First-principles data

MS-PBEl predicts that a (100) slab of AuGe2LaPd (about 9 Å thick (on the ordered crystal's own axes)) has a work function Φ of 3.9 eV.
hybrid DFT (HSE06) gives CuLaRuY(110) surface (F-43m) (4.9 Å film) a work function Φ of 2.7 eV.
v2-sregTM gives CTiV(110) surface (I-42d) (4.8 Å film) (remark: doubtful: the cells may be in different spin or electronic states, so their differences needn't come from the stated change) a work function Φ of 3.1 eV.
DFT (r2SCAN) predicts that the (11-20) surface of CaPtGa (P-6m2) (6.4 Å film) has a work function Φ of 3.6 eV.